Task: estimate the r2SCAN meta-GGA result for intermetallic ScHf2Ni2 in P4/mbm.
Answer: ε_2 at 0.5 eV excluding the intraband (Drude) term 74, ε_2 at 0.75 eV excluding the intraband (Drude) term 51, ε_2 at 1 eV excluding the intraband (Drude) term 49, ε_2 at 1.25 eV excluding the intraband (Drude) term 47, ε_2 at 1.5 eV excluding the intraband (Drude) term 30 and ε_2 at 2 eV excluding the intraband (Drude) term 17